DFT results

[r2SCAN] RbAcPd2H6 (C2/c, #15): calculated minimum vertical band gap in the presence of SOC = 1.30 eV
[r2SCAN+rVV10] K2CdSnCl6 (R3, #146): calculated minimum vertical band gap in the presence of SOC = 3.14 eV
[r2SCAN+rVV10] Rb3NaCe2Te6 (C2/m, #12): calculated minimum vertical band gap in the presence of SOC = 0.70 eV
[r2SCAN] Na2Pa2O5Cl2 (I4/mmm, #139): calculated minimum vertical band gap in the presence of SOC = 2.76 eV
[r2SCAN+rVV10] AgHg2InBr4 (P1): calculated minimum vertical band gap in the presence of SOC = 1.19 eV
[r2SCAN+rVV10] KSb5S8 (Pc, #7): calculated minimum vertical band gap in the presence of SOC = 1.71 eV [measured: optical gap 1.82 eV (crystalline)]
[r2SCAN+rVV10] Cs3TeO4Cl (P-43m, #215): calculated minimum vertical band gap in the presence of SOC = 3.69 eV
[r2SCAN] Na3Cu3Sb2 (R-3m): calculated minimum vertical band gap in the presence of SOC = 0.60 eV